DFT results

## tetragonal MgPt6Al [P4/mmm]
MACE-MPA-0 (machine-learned potential) results
bulk modulus B: 195 GPa

## trigonal TaWN [P31m]
GGA-PBEsol results
bulk modulus B: 326 GPa

## monoclinic K2Na2ThS4 [C2/m]
SevenNet-l3i5 (machine-learned potential) results
bulk modulus B: 23 GPa

## monoclinic Ti2Ru2C3 [C2/m]
MACE-MPA-0 (machine-learned potential) results
bulk modulus B: 178 GPa

## GaAlB2N4 [Pm]
PET-OMAD-S (machine-learned potential) results
bulk modulus B: 257 GPa

## monoclinic Li5VO5 [C2/m]
GGA-PBEsol results
bulk modulus B: 107 GPa

## tetragonal Co2Al3 [I4/mmm]
PET-OMat-S (machine-learned potential) results
bulk modulus B: 145 GPa

## hexagonal YZnP [P-6m2]
HSE results
bulk modulus B: 92 GPa

## trigonal BaLaZnIn3 [P3m1]
GGA-PBEsol results
bulk modulus B: 38 GPa

## CsBeAs [P63/mmc]
PET-MAD-S 1.6 (machine-learned potential) results
bulk modulus B: 38 GPa

## tetragonal RhPdZnAl [P4mm]
GGA-PBEsol results
bulk modulus B: 187 GPa

## trigonal Au2Cd3 [P-3m1]
optB88-vdW results
bulk modulus B: 82 GPa

## AuAg2Zn [P4/mmm]
HSE results
bulk modulus B: 105 GPa

## tetragonal Ag2CuAl [P4mm]
GGA-PBEsol results
bulk modulus B: 125 GPa

## orthorhombic YLuCo4Ge4 [Cmmm]
HSE results
bulk modulus B: 146 GPa

## tetragonal Ru4CoAl5 [P4/mmm]
GGA-PBEsol results
bulk modulus B: 213 GPa